MgO, N_O, global-minimum configuration found for each charge state by r2SCAN (remark: the supercell may bias an open shell's anisotropy; not checked against measurements) => lowest eigenvalue of the elastic dipole tensor in charge state +1, with the Fermi level at the VBM (positive for lattice expansion) 2.0 eV, middle principal elastic dipole moment at charge +1, Fermi level at VBM (sign convention: positive expands the crystal) 2.0 eV, highest elastic dipole principal value for the defect with charge +1, Fermi level at the top of the valence band (expansion positive) 9.2 eV
wurtzite AlN (space group P63mc), B on Al's site next to Mg on Al's site, in its lowest form at each charge by r2SCAN (remark: not checked against measurements) => lowest eigenvalue of the elastic dipole tensor in charge state +1, with the Fermi level at the VBM (positive for lattice expansion) -3.2 eV, middle principal elastic dipole moment at charge +1, Fermi level at VBM (sign convention: positive expands the crystal) -1.1 eV, highest elastic dipole principal value for the defect with charge +1, Fermi level at the top of the valence band (expansion positive) 6.6 eV
baddeleyite-type HfO2, Sn_Hf, global-minimum configuration found for each charge state by HSE06 (remark: the supercell may bias an open shell's anisotropy; not checked against measurements) => lowest eigenvalue of the elastic dipole tensor in charge state +1, with the Fermi level at the VBM (positive for lattice expansion) -1.4 eV, middle principal elastic dipole moment at charge +1, Fermi level at VBM (sign convention: positive expands the crystal) 1.7 eV, highest elastic dipole principal value for the defect with charge +1, Fermi level at the top of the valence band (expansion positive) 3.7 eV
β-Si3N4, Pd_Si, global-minimum configuration found for each charge state by r2SCAN (remark: the spin is unsure; the supercell may bias an open shell's anisotropy; not checked against measurements) => lowest principal elastic dipole moment at charge 0 (positive sign: defect expands the lattice) 5.3 eV, median of the three elastic dipole tensor eigenvalues for the defect with charge 0 (positive when the crystal tends to expand) 14.3 eV, largest principal value of the elastic dipole tensor in charge state 0 (positive for lattice expansion) 20.0 eV
InGaZnO4 (space group P2/m), interstitial Ga, with its cations ordered, in its lowest form at each charge by HSE06 (remark: the same atoms are lower as another defect; not checked against measurements) => lowest eigenvalue of the elastic dipole tensor in charge state +3, with the Fermi level at the VBM (positive for lattice expansion) 7.3 eV, middle principal elastic dipole moment at charge +3, Fermi level at VBM (sign convention: positive expands the crystal) 14.9 eV, highest elastic dipole principal value for the defect with charge +3, Fermi level at the top of the valence band (expansion positive) 38.8 eV
4H-SiC, Se_C, global-minimum configuration found for each charge state by HSE06 (remark: not checked against measurements) => lowest principal elastic dipole moment at charge 0 (positive sign: defect expands the lattice) 19.1 eV, median of the three elastic dipole tensor eigenvalues for the defect with charge 0 (positive when the crystal tends to expand) 20.1 eV, largest principal value of the elastic dipole tensor in charge state 0 (positive for lattice expansion) 24.6 eV
β-Ga2O3 (space group C2/m), Ge on Ga's site next to interstitial O, in its lowest form at each charge by HSE06 (remark: the pair may not be bound; the supercell may bias an open shell's anisotropy; not checked against measurements) => lowest eigenvalue of the elastic dipole tensor in charge state +2, with the Fermi level at the VBM (positive for lattice expansion) 6.3 eV, middle principal elastic dipole moment at charge +2, Fermi level at VBM (sign convention: positive expands the crystal) 10.1 eV, highest elastic dipole principal value for the defect with charge +2, Fermi level at the top of the valence band (expansion positive) 14.9 eV
Si, (As_Si–O_i) defect complex, global-minimum configuration found for each charge state by r2SCAN => lowest eigenvalue of the elastic dipole tensor in charge state +1, with the Fermi level at the VBM (positive for lattice expansion) 3.5 eV, middle principal elastic dipole moment at charge +1, Fermi level at VBM (sign convention: positive expands the crystal) 3.8 eV, highest elastic dipole principal value for the defect with charge +1, Fermi level at the top of the valence band (expansion positive) 18.5 eV